Calculations on the (221) surface of Hf12O23 (C2) with r2SCAN meta-GGA yield a specific surface energy of 1.33 J m-2.